{"formula": "initially clean bixbyite In2O3(111) after adsorption of 6.8 HCl/nm²", "case": "1.78 nm² cell", "xc": "RPBE//r²SCAN+rVV10", "remark": "a rebuilt layer, which a real surface needn't reach", "shift of the vacuum level from the unmodified surface (against the potential deep in the slab) [eV]": 1.64}
{"formula": "initially clean rutile SnO2(110) with 4.7 adsorbed HBr molecules per nm²", "case": "1.29 nm² cell", "xc": "HSE06//r²SCAN+rVV10", "remark": "its electronic state is in doubt; sensitive to the slab's thickness", "shift of the vacuum level from the unmodified surface (against the potential deep in the slab) [eV]": -0.09}
{"formula": "fluorinated α-Al2O3(0001) with 15.3 μ-F per nm², after adsorbing 5.8 HF/nm²", "case": "1.37 nm² cell", "xc": "HSE06//r²SCAN+rVV10", "remark": "a rebuilt layer, which a real surface needn't reach", "shift of the vacuum level from the unmodified surface (against the potential deep in the slab) [eV]": -0.94}
{"formula": "MgO(100) (initially clean) + 11.4 HBr(ads) per nm²", "case": "1.41 nm² cell", "xc": "rev-vdW-DF2//r²SCAN+rVV10", "remark": "a rebuilt layer, which a real surface needn't reach", "shift of the vacuum level from the unmodified surface (against the potential deep in the slab) [eV]": 2.87}